First-principles data

DFT (r2SCAN) predicts that a Zn atom (neighbours O at 1.89, 1.99 and 2.11 Å; H at 1.66 Å; nearest metal Ga at 2.74 Å; 1.66 Å from the defect) at interstitial H (charge -1; as H on metal; nearest metals Zn at 1.7 Å, In at 2.1 Å, Ga at 2.2 Å, In at 3.2 Å and In at 3.7 Å) in In-Ga-Zn oxide (amorphous, 4:1:1 metal atomic ratio) (remark: not checked against measurements; a learned potential made the glass; usually not the lowest form at this charge; includes a lasting rearrangement of the glass; without the cell's charged background, about 0.2 eV higher per unit of positive charge; with the core hole its sign may differ) has an initial-state Zn 1s binding-energy shift (relative to its element's mean in the defect-free film) of 0.63 eV and an initial-state Zn 1s binding-energy shift (relative to the same atom without the defect) of 0.74 eV.
DFT (r2SCAN) predicts that a Zn atom (bonded to 3 O; 3.53 Å from the defect) at interstitial H (charge -1; as H on metal; nearest metals Zn at 1.7 Å, Zn at 1.7 Å, Zn at 2.9 Å, Ga at 3.0 Å and Zn at 3.3 Å) in In-Ga-Zn oxide (amorphous, 1:3:6 metal atomic ratio) (remark: not checked against measurements; a learned potential made the glass; usually not the lowest form at this charge; includes a lasting rearrangement of the glass; without the cell's charged background, about 0.2 eV higher per unit of positive charge; with the core hole its sign may differ) has an initial-state Zn 1s binding-energy shift (relative to its element's mean in the defect-free film) of 0.66 eV and an initial-state Zn 1s binding-energy shift (relative to the same atom without the defect) of -0.06 eV.
DFT (r2SCAN) predicts that a Zn atom (bonded to 5 O; 3.64 Å from the defect) at interstitial H (charge -1; as a hydroxyl; nearest metals Ga at 2.4 Å, Zn at 2.5 Å, In at 3.1 Å, Ga at 3.4 Å and Zn at 3.6 Å) in amorphous InGaZnO4 of low density (5.53 g/cm³) (remark: not checked against measurements; a learned potential made the glass; metals trap two of the electrons, and in HSE06 such forms are almost never as stable as charge +1; includes a lasting rearrangement of the glass; without the cell's charged background, about 0.2 eV higher per unit of positive charge; with the core hole its sign may differ) has an initial-state Zn 1s binding-energy shift (relative to its element's mean in the defect-free film) of -0.18 eV and an initial-state Zn 1s binding-energy shift (relative to the same atom without the defect) of 0.01 eV.
DFT (r2SCAN) predicts that a Zn atom (bonded to 4 O; 3.67 Å from the defect) at an O vacancy (charge 0; the missing O was bonded to 1 In and 3 Zn; nearest metals In at 1.5 Å, Zn at 1.7 Å, Zn at 2.4 Å, Zn at 2.4 Å and In at 3.4 Å) in amorphous InZnO_x (In/Zn = 1/1) (remark: not checked against measurements; a learned potential made the glass; with the core hole its sign may differ) has an initial-state Zn 1s binding-energy shift (relative to its element's mean in the defect-free film) of 0.11 eV and an initial-state Zn 1s binding-energy shift (relative to the same atom without the defect) of 0.05 eV.
DFT (r2SCAN) gives a Zn atom (bonded to 3 O and 1 H; to 4 O without the defect; 1.86 Å from the defect) at an O vacancy holding one H (charge +1; as H on metal; the missing O was bonded to 1 In, 1 Ga and 1 Zn; nearest metals Ga at 1.8 Å, Zn at 2.0 Å, In at 2.5 Å, Zn at 3.3 Å and In at 3.8 Å) in amorphous In-Ga-Zn oxide (In:Ga:Zn = 5:1:6) (remark: not checked against measurements; a learned potential made the glass; without the cell's charged background, about 0.2 eV higher per unit of positive charge; with the core hole its sign may differ) an initial-state Zn 1s binding-energy shift (relative to its element's mean in the defect-free film) of 0.44 eV and an initial-state Zn 1s binding-energy shift (relative to the same atom without the defect) of 0.76 eV.
DFT (r2SCAN) gives a Zn atom (bonded to 4 O; 2.40 Å from the defect) at interstitial H (charge -1; as a hydroxyl; nearest metals Zn at 2.4 Å, Zn at 2.5 Å, In at 2.6 Å, In at 2.6 Å and In at 2.7 Å) in In-Ga-Zn oxide (amorphous, 2:1:3 metal atomic ratio) (remark: not checked against measurements; a learned potential made the glass; metals trap two of the electrons, and in HSE06 such forms are almost never as stable as charge +1; includes a lasting rearrangement of the glass; without the cell's charged background, about 0.2 eV higher per unit of positive charge; with the core hole its sign may differ) an initial-state Zn 1s binding-energy shift (relative to its element's mean in the defect-free film) of 0.43 eV and an initial-state Zn 1s binding-energy shift (relative to the same atom without the defect) of -0.10 eV.
DFT (r2SCAN) predicts that a Zn atom (neighbours O at 1.96, 2.03, 2.03 and 2.04 Å; nearest metal Zn at 3.12 Å) in In-Ga-Zn oxide (amorphous, 3:1:1 metal atomic ratio) (sample 4, generated by quenching, no defect introduced) (remark: not checked against measurements; a learned potential made the glass) has an initial-state Zn 1s binding-energy shift (relative to its element's mean in the defect-free film) of 0.10 eV.
DFT (r2SCAN) predicts that a Zn atom (bonded to 4 O; 3.52 Å from the defect) at interstitial H (charge +1; as a hydroxyl; nearest metals Ga at 2.3 Å, Zn at 2.6 Å, Ga at 2.7 Å, Zn at 2.9 Å and Zn at 3.1 Å) in amorphous GaZnO_x (Ga/Zn = 1/5) (remark: not checked against measurements; a learned potential made the glass; without the cell's charged background, about 0.2 eV higher per unit of positive charge; with the core hole its sign may differ) has an initial-state Zn 1s binding-energy shift (relative to its element's mean in the defect-free film) of -0.24 eV and an initial-state Zn 1s binding-energy shift (relative to the same atom without the defect) of 0.05 eV.
DFT (r2SCAN) predicts that a Zn atom (bonded to 4 O; 2.40 Å from the defect) at interstitial H (charge +1; as a hydroxyl; nearest metals Zn at 2.4 Å, Zn at 2.5 Å, Zn at 2.5 Å, Zn at 2.6 Å and Zn at 2.7 Å) in amorphous In-Zn oxide (In:Zn = 1:5) (remark: not checked against measurements; a learned potential made the glass; includes a lasting rearrangement of the glass; without the cell's charged background, about 0.2 eV higher per unit of positive charge; with the core hole its sign may differ) has an initial-state Zn 1s binding-energy shift (relative to its element's mean in the defect-free film) of 0.40 eV and an initial-state Zn 1s binding-energy shift (relative to the same atom without the defect) of -0.05 eV.
DFT (r2SCAN) gives a Zn atom (bonded to 4 O; 2.78 Å from the defect) at interstitial H (charge -1; as a hydroxyl; nearest metals In at 2.6 Å, In at 2.8 Å, Zn at 2.8 Å, In at 2.9 Å and Zn at 3.0 Å) in amorphous In-Ga-Zn oxide (In:Ga:Zn = 4:2:3) (remark: not checked against measurements; a learned potential made the glass; it may ionize in a larger cell; metals trap two of the electrons, and in HSE06 such forms are almost never as stable as charge +1; without the cell's charged background, about 0.2 eV higher per unit of positive charge; with the core hole its sign may differ) an initial-state Zn 1s binding-energy shift (relative to its element's mean in the defect-free film) of -0.02 eV and an initial-state Zn 1s binding-energy shift (relative to the same atom without the defect) of -0.31 eV.
DFT (r2SCAN) gives a Zn atom (bonded to 5 O; 3.36 Å from the defect) at an O vacancy holding one H (charge -1; as H on metal; the missing O was bonded to 3 Ga; nearest metals Ga at 1.4 Å, In at 2.1 Å, Zn at 2.4 Å, Ga at 3.3 Å and Ga at 3.4 Å) in In-Ga-Zn oxide (amorphous, 1:3:2 metal atomic ratio) (remark: not checked against measurements; a learned potential made the glass; metals trap two of the electrons, and in HSE06 such forms are almost never as stable as charge +1; without the cell's charged background, about 0.2 eV higher per unit of positive charge; with the core hole its sign may differ) an initial-state Zn 1s binding-energy shift (relative to its element's mean in the defect-free film) of -0.47 eV and an initial-state Zn 1s binding-energy shift (relative to the same atom without the defect) of -0.19 eV.
DFT (r2SCAN) gives a Zn atom (neighbours O at 1.89, 1.90 and 1.90 Å; nearest metal Zn at 3.01 Å; 2.31 Å from the defect) at an O vacancy (charge +2; the missing O was bonded to 1 In and 3 Zn; nearest metals Zn at 2.0 Å, Zn at 2.3 Å, In at 2.4 Å, Zn at 2.6 Å and Zn at 3.3 Å) in In-Ga-Zn oxide (amorphous, 1:1:4 metal atomic ratio) (remark: not checked against measurements; a learned potential made the glass; without the cell's charged background, about 0.2 eV higher per unit of positive charge; with the core hole its sign may differ) an initial-state Zn 1s binding-energy shift (relative to its element's mean in the defect-free film) of 0.91 eV and an initial-state Zn 1s binding-energy shift (relative to the same atom without the defect) of 1.18 eV.
DFT (r2SCAN) gives a Zn atom (bonded to 3 O; to 4 O without the defect; 1.84 Å from the defect) at an O vacancy (charge 0; the missing O was bonded to 1 In and 2 Zn; nearest metals In at 1.8 Å, Zn at 1.8 Å, Zn at 2.2 Å, Zn at 2.8 Å and In at 3.4 Å) in In-Ga-Zn oxide (amorphous, 1:1:2 metal atomic ratio) (remark: not checked against measurements; a learned potential made the glass; with the core hole its sign may differ) an initial-state Zn 1s binding-energy shift (relative to its element's mean in the defect-free film) of 0.65 eV and an initial-state Zn 1s binding-energy shift (relative to the same atom without the defect) of 0.65 eV.
DFT (r2SCAN) predicts that a Zn atom (bonded to 3 O; 2.95 Å from the defect) at interstitial H (charge -1; as a hydroxyl; nearest metals Ga at 2.4 Å, Zn at 2.4 Å, Ga at 2.6 Å, In at 2.8 Å and Zn at 2.9 Å) in In-Ga-Zn oxide (amorphous, 2:2:1 metal atomic ratio) (remark: not checked against measurements; a learned potential made the glass; it may ionize in a larger cell; metals trap two of the electrons, and in HSE06 such forms are almost never as stable as charge +1; without the cell's charged background, about 0.2 eV higher per unit of positive charge; with the core hole its sign may differ) has an initial-state Zn 1s binding-energy shift (relative to its element's mean in the defect-free film) of 0.32 eV and an initial-state Zn 1s binding-energy shift (relative to the same atom without the defect) of 0.21 eV.
DFT (r2SCAN) gives a Zn atom (bonded to 4 O; 3.65 Å from the defect) at an O vacancy holding one H (charge +1; as H on metal; the missing O was bonded to 3 In and 1 Zn; nearest metals Zn at 2.1 Å, In at 2.1 Å, In at 2.6 Å, In at 3.1 Å and In at 3.2 Å) in amorphous In-Zn oxide (In:Zn = 1:2) (remark: not checked against measurements; a learned potential made the glass; without the cell's charged background, about 0.2 eV higher per unit of positive charge; with the core hole its sign may differ) an initial-state Zn 1s binding-energy shift (relative to its element's mean in the defect-free film) of -0.11 eV and an initial-state Zn 1s binding-energy shift (relative to the same atom without the defect) of 0.03 eV.
DFT (r2SCAN) gives a Zn atom (bonded to 4 O; 3.63 Å from the defect) at an O vacancy (charge 0; the missing O was bonded to 3 Ga; nearest metals Ga at 1.6 Å, Ga at 1.7 Å, Ga at 2.4 Å, Ga at 2.8 Å and Zn at 3.1 Å) in amorphous Ga-Zn oxide (Ga:Zn = 2:1) (remark: not checked against measurements; a learned potential made the glass; includes a lasting rearrangement of the glass; with the core hole its sign may differ) an initial-state Zn 1s binding-energy shift (relative to its element's mean in the defect-free film) of 0.49 eV and an initial-state Zn 1s binding-energy shift (relative to the same atom without the defect) of 0.02 eV.
DFT (r2SCAN) predicts that a Zn atom (bonded to 3 O; to 4 O without the defect; 2.39 Å from the defect) at an O vacancy holding one H (charge -1; as H on metal; the missing O was bonded to 3 In; nearest metals In at 1.5 Å, In at 2.1 Å, In at 2.4 Å, Zn at 2.4 Å and In at 3.6 Å) in amorphous InZnO_x (In/Zn = 2/1) (remark: not checked against measurements; a learned potential made the glass; it may ionize in a larger cell; metals trap two of the electrons, and in HSE06 such forms are almost never as stable as charge +1; includes a lasting rearrangement of the glass; without the cell's charged background, about 0.2 eV higher per unit of positive charge; with the core hole its sign may differ) has an initial-state Zn 1s binding-energy shift (relative to its element's mean in the defect-free film) of 1.06 eV and an initial-state Zn 1s binding-energy shift (relative to the same atom without the defect) of 0.78 eV.
DFT (r2SCAN) predicts that a Zn atom (bonded to 4 O; 3.82 Å from the defect) at an O vacancy (charge +2; the missing O was bonded to 1 In and 3 Zn; nearest metals Zn at 1.8 Å, Zn at 2.7 Å, In at 3.1 Å, Zn at 3.5 Å and Ga at 3.6 Å) in In-Ga-Zn oxide (amorphous, 2:1:2 metal atomic ratio) (remark: not checked against measurements; a learned potential made the glass; includes a lasting rearrangement of the glass; without the cell's charged background, about 0.2 eV higher per unit of positive charge; with the core hole its sign may differ) has an initial-state Zn 1s binding-energy shift (relative to its element's mean in the defect-free film) of -0.28 eV and an initial-state Zn 1s binding-energy shift (relative to the same atom without the defect) of -0.77 eV.
DFT (r2SCAN) gives a Zn atom (with a share of the trapped electrons; neighbours O at 1.96, 2.01 and 2.21 Å; nearest metal Ga at 2.38 Å; 1.82 Å from the defect) at an O vacancy holding one H (charge -1; as H on metal; the missing O was bonded to 2 Ga and 2 Zn; nearest metals Ga at 1.3 Å, Zn at 1.8 Å, Zn at 2.1 Å, Zn at 3.2 Å and Zn at 3.4 Å) in amorphous GaZnO_x (Ga/Zn = 1/1) (remark: not checked against measurements; a learned potential made the glass; metals trap two of the electrons, and in HSE06 such forms are almost never as stable as charge +1; without the cell's charged background, about 0.2 eV higher per unit of positive charge; with the core hole its sign may differ) an initial-state Zn 1s binding-energy shift (relative to its element's mean in the defect-free film) of 0.19 eV and an initial-state Zn 1s binding-energy shift (relative to the same atom without the defect) of 0.72 eV.
DFT (r2SCAN) gives a Zn atom (bonded to 4 O; 2.66 Å from the defect) at an O vacancy (charge 0; the missing O was bonded to 2 In and 1 Zn; nearest metals Zn at 1.6 Å, In at 1.9 Å, In at 2.3 Å, Zn at 2.7 Å and Zn at 3.1 Å) in amorphous In-Zn oxide (In:Zn = 1:3) (remark: not checked against measurements; a learned potential made the glass; it may ionize in a larger cell; with the core hole its sign may differ) an initial-state Zn 1s binding-energy shift (relative to its element's mean in the defect-free film) of -0.07 eV and an initial-state Zn 1s binding-energy shift (relative to the same atom without the defect) of 0.25 eV.
DFT (r2SCAN) predicts that a Zn atom (bonded to 4 O; 2.48 Å from the defect) at interstitial H (charge -1; as H on metal; nearest metals In at 1.7 Å, Zn at 2.4 Å, Zn at 2.4 Å, Zn at 2.5 Å and In at 2.8 Å) in In-Ga-Zn oxide (amorphous, 3:1:2 metal atomic ratio) (remark: not checked against measurements; a learned potential made the glass; usually not the lowest form at this charge; without the cell's charged background, about 0.2 eV higher per unit of positive charge; with the core hole its sign may differ) has an initial-state Zn 1s binding-energy shift (relative to its element's mean in the defect-free film) of 0.10 eV and an initial-state Zn 1s binding-energy shift (relative to the same atom without the defect) of -0.04 eV.
DFT (r2SCAN) gives a Zn atom (bonded to 4 O; 2.85 Å from the defect) at interstitial H (charge -1; as H on metal; nearest metals In at 1.8 Å, Ga at 1.8 Å, Zn at 2.8 Å, Ga at 3.0 Å and In at 3.1 Å) in In-Ga-Zn oxide (amorphous, 2:3:1 metal atomic ratio) (remark: not checked against measurements; a learned potential made the glass; usually not the lowest form at this charge; without the cell's charged background, about 0.2 eV higher per unit of positive charge; with the core hole its sign may differ) an initial-state Zn 1s binding-energy shift (relative to its element's mean in the defect-free film) of -0.08 eV and an initial-state Zn 1s binding-energy shift (relative to the same atom without the defect) of 0.01 eV.
DFT (r2SCAN) gives a Zn atom (bonded to 4 O; 2.21 Å from the defect) at an O vacancy (charge +2; the missing O was bonded to 4 Zn; nearest metals Zn at 2.2 Å, Zn at 2.6 Å, Zn at 3.0 Å, Ga at 3.1 Å and Zn at 3.2 Å) in amorphous GaZnO_x (Ga/Zn = 1/2) (remark: not checked against measurements; a learned potential made the glass; without the cell's charged background, about 0.2 eV higher per unit of positive charge; with the core hole its sign may differ) an initial-state Zn 1s binding-energy shift (relative to its element's mean in the defect-free film) of 0.42 eV and an initial-state Zn 1s binding-energy shift (relative to the same atom without the defect) of 0.32 eV.
DFT (r2SCAN) predicts that a Zn atom (bonded to 4 O; 3.68 Å from the defect) at interstitial H (charge +1; as a hydroxyl; nearest metals Ga at 2.4 Å, Zn at 2.5 Å, Ga at 3.1 Å, In at 3.2 Å and Zn at 3.7 Å) in In-Ga-Zn oxide (amorphous, 3:2:1 metal atomic ratio) (remark: not checked against measurements; a learned potential made the glass; without the cell's charged background, about 0.2 eV higher per unit of positive charge; with the core hole its sign may differ) has an initial-state Zn 1s binding-energy shift (relative to its element's mean in the defect-free film) of -0.30 eV and an initial-state Zn 1s binding-energy shift (relative to the same atom without the defect) of 0.03 eV.